DFT results

Within GGA-PBEsol, TaNbP2 in Pmm2 (+1.5% biaxial strain in the (010) plane, other dimensions held) is found to have a calculated band gap of 0.00 eV. Within HSE06, NbW2VC4 in Cmmm, no. 65 is found to have an energy of formation of -0.18 eV per atom. CdAt2 in R-3m, no. 166 (0.5 GPa) was studied in rVV10, where its calculated band gap equals 0.91 eV. CuPdCa2P2 in P-6m2, no. 187 was studied in r²SCAN, where its energy of formation equals -1.06 eV per atom. Within rev-vdW-DF2, strontium tungstate (SrWO4) in Cmc2_1, no. 36 is found to have a calculated smallest direct gap of 2.665 eV. ordered ZrPTe0.5Se0.5 in Imm2, no. 44 was studied in BEEF-vdW, where its energy of formation equals -0.96 eV per atom. zinc blende magnesium selenide in F-43m, no. 216 (0.5 GPa) was studied in PET-OMAD-S (machine-learned potential), where its shear modulus (Hill average) equals 11.18 GPa, its Young's modulus (Hill average) equals 31.05 GPa, its elastic constant C11 equals 54.44 GPa, its elastic constant C12 equals 42.62 GPa, its elastic constant C44 equals 17.10 GPa and its Poisson's ratio (Hill average) equals 0.389. Within SevenNet-0 (machine-learned potential), ordered PdIn0.5Ga0.5 in Fm-3m, no. 225 is found to have an elastic constant C11 of 124.1 GPa, an elastic constant C12 of 122.9 GPa and an elastic constant C44 of -21.18 GPa. TiCrNaS4 in Cm, no. 8 was studied in HSE06, where its volume equals 20.5 Å³ per atom. ordered W0.5Mo0.5S1.5Se0.5 in P3m1, no. 156 (uniaxial [0001] strain of +2.4%) was studied in PBEsol on HSE06 bands+SOC, where its electron mobility at 300 K (mean over directions) equals 211.5 cm²/(V s), its electron mobility at 300 K (along the stress) equals 0.028 cm²/(V s), its electron mobility at 300 K (across the stress, on average) equals 317.2 cm²/(V s), its hole mobility at 300 K (mean over directions) equals 196.4 cm²/(V s), its hole mobility at 300 K (along the stress) equals 115.7 cm²/(V s) and its hole mobility at 300 K (across the stress, on average) equals 236.8 cm²/(V s). Within HSE06, Cu2CdSiSe4 in Pmn21 is found to have a lowest optical phonon at the zone centre (negative if imaginary) of 43.39 cm⁻¹. TiVMo2O6 in R3 (+1.2% biaxial strain in the (0001) plane) was studied in PET-OMat-S (machine-learned potential), where its energy relative to the unstrained cell equals 2.502 meV/atom and its mean in-plane stress, positive in tension equals 2.801 GPa. ordered Cd0.5Hg0.25Zn0.25Te in R3m, no. 160 was studied in PET-MAD-S 1.6 (machine-learned potential), where its elastic constant C44 equals 11.55 GPa, its Poisson's ratio (Hill average) equals 0.344, its longitudinal speed of sound in a polycrystal equals 3.077 km/s, its transverse speed of sound in a polycrystal equals 1.499 km/s and its elastic Debye temperature equals 155.4 K. Within PBEsol+U, MnRb2Cl5Br in I4mm, no. 107 is found to have a net moment of 0.33 μB per atom. Pd2NbTi in P4/mmm, no. 123 was studied in rMS-RPBEl, where its volume equals 15.7 Å³ per atom. Within GGA-PBEsol, ordered CdS0.75Te0.25 in Cm, no. 8 is found to have a volume of 26.9 Å³ per atom.